Calculated properties

RbLiWO4 (I-4) (-3.6% uniaxial strain along [001]) was studied in DFT-LDA, where its cell volume per atom equals 16.7 Å³/atom.